Formula & Symmetry & System & Functional & Remark & b(⁹¹Zr) (axial hf coupling, A∥ = a + 2b) [MHz] \\
\hline
monoclinic zirconia & - & (Si$_\text{Zr}$ + Ca$_\text{Zr}$) complex, charge -1, spin 1/2, about C1 symmetry, nucleus: Zr with 7 O at 2.07 to 2.26 Å, 2.26 Å from the atom with the most spin & DFT-HSE06 & this charge is never the stable one; the isotropic part lacks core polarization & -0.43 \\
HfZrO4 & Pc & N on O's site next to Y on Zr's site, polar orthorhombic phase, Hf and Zr in alternate (001) planes, charge +3, spin 1/2, on the O site with 1 Hf and 2 Zr at a mean 2.11 Å, about C1 symmetry, nucleus: Zr with 7 O at 2.07 to 2.36 Å, 3.2 Å from the atom with the most spin & r²SCAN on HSE06 geometries & the isotropic part lacks core polarization; in a test radical the isotropic part was over 25% off the all-electron value & -3.05 \\